Calculated properties

formula & case & functional & remark & result \\
\hline
magnesium-doped ZnS, rocksalt phase, doping level 8.33% of cation sites & cell and ions relaxed to zero stress, single Zn44Mg4S48 SQS cell & HSE06 on r²SCAN+rVV10 geometries & not checked against measurements & valence band offset relative to the wurtzite phase (anion-aligned) 0.15 eV; CBM offset from the wurtzite phase with alignment at the anions -2.13 eV \\
metal-ferroelectric-metal stack of (001)-oriented P4mm BaTiO3 and Pt(001) electrodes at zero bias & 17-cation-plane film, BaO-ended, fcc Pt epitaxially strained to the film, abrupt interfaces, one polar domain, outermost cation layer at the top interface 100 % Sr, negative bound charge at the top interface & r²SCAN+rVV10 & not checked against measurements & P⊥(mid-film)/P⊥(bulk) 106 % \\
bare MgO(100) & surface Mg atom (bonded to 5 O; 2.2 Å below the adsorbate-free surface's top heavy atom) beside intact adsorbed Mo(CO)6, coverage 0.71 per nm² & r²SCAN ΔSCF on r²SCAN+rVV10 geometries & its lab check passed, but had no case like this; a bond of the surface opens & Mg 2p3/2 chemical shift referenced to the substrate's own Mg 2p3/2 line 0.46 eV; initial-state contribution to the Mg 2p3/2 core-level shift relative to the substrate peak 0.51 eV; core-hole screening contribution to the Mg 2p3/2 BE shift relative to the substrate signal -0.05 eV \\
polar orthorhombic (Pca21) HfO2 with Lu on 6.25% of the cation sites and compensating vacancies on 1.56% of the O sites & film orientation (111), biaxial strain 0%, one Hf30Lu2O63 SQS, switching path: uniform, via Pbcm, oxygen through the cation planes & DFT (LDA) & the same calculation in r2SCAN+rVV10 missed its lab check; real films switch at far lower fields & intrinsic switching field from the maximum slope of the energy path, forward 20.5 MV/cm; homogeneous-switching coercive field from the path's steepest slope, backward 19.4 MV/cm \\
atomic N on the stepped Rh(211) surface & the most weakly bound atom of an adsorbed layer of 5.6 N atoms/nm² (4 per cell), with the others left on the surface, most stable site & rev-vdW-DF2 & metastable, as a structure with two adatoms bonded lies lower & lowest of the three N normal-mode frequencies in a rigid host 313 cm-1; median of the three nitrogen vibration frequencies in the rigid-lattice approximation 353 cm-1; largest of the three nitrogen vibration frequencies in the rigid-lattice approximation 399 cm-1 \\
a Ge dangling bond (backed by two Si and one Ge) near the interface of SiO2 on relaxed Si0.5Ge0.5(001) & 1.4 Å into the Si0.5Ge0.5 from interface 1, total charge 0, reaction: Ge• + HF → Ge-F + H & HISS & one path at one site in one model; not checked against measurements & ΔE_rxn (separated reactants → separated products) 1.33 eV \\
amorphous Ga-Zn oxide (Ga:Zn = 1:1) & O atom (bonded to 1 Ga and 2 Zn at 1.80 to 1.97 Å), defect-free, quenched sample 8 & HSE06 on r²SCAN geometries & such values missed their lab check; a learned potential made the glass & NQCC C_Q for ¹⁷O 5.02 MHz \\
thermal ALD of Ir on Ir(211) from Ir(C2H4)2(acac), then O2, then H2 & doses: 10 Pa for 2 s then 100 Pa for 10 s then 100 Pa for 10 s, with 5 s purges, acac: acetylacetonate & a mean-field microkinetic model on r²SCAN+rVV10//rev-vdW-DF2 (worse than guessing on published processes) & this model missed its lab check; every site acts as a step edge in the model; the model has no sink for the precursor's carbon, so any that stays limits growth; no growth of Ir, with solid C favoured; that may be false, as this functional puts deposition too far uphill & net Ir GPC at 100 °C 0.052 atoms/nm² \\
substitutional V on the Ru site in amorphous Ru50Ti50 & avg. over sites & RPBE on r²SCAN geometries & the same calculation in r2SCAN missed its lab check; a learned potential made the glass; sites were chosen for an easy hop of the host's atom & vacancy-hop activation energy relative to Ru self-diffusion (migration barrier difference minus binding energy) 0.07 eV \\
reaction Pt(CH3)(Cp)* → Pt(CH3)* + (Cp)* on Pt(111) & - & r²SCAN+rVV10//rev-vdW-DF2 & this method puts whole depositions too far uphill; an adsorbate's ring lies on the surface, and has nearly left its metal & energy of reaction with all species adsorbed separately -0.23 eV \\
bare Cu(111) & surface Cu atom (bonded to 9 Cu, and to N of the adsorbate; 0.3 Å above the adsorbate-free surface's top heavy atom) beside intact adsorbed trimethyl(pyrrolidino)silane, coverage 0.67 per nm² & r²SCAN+rVV10 & - & minimum Cu–Cu bond length 2.53 Å; longest Cu–Cu bond length 2.70 Å; Cu–N(ads) bond length 2.36 Å \\
theta-alumina & gallium at the aluminum position complexed with magnesium at the aluminum position (Ga_Al–Mg_Al), charge +1, spin 1, on the Al site with 4 O at a mean 1.77 Å and the Al site with 6 O at a mean 1.93 Å, about C1 symmetry, nucleus: Al with 4 O at 1.73 to 1.83 Å, 1.83 Å from the atom with the most spin & DFT-HSE06 & the isotropic part lacks core polarization & ²⁷Al isotropic hyperfine coupling constant -11.3 MHz; ²⁷Al dipolar hyperfine coupling b (A∥ = a_iso + 2b) 0.62 MHz \\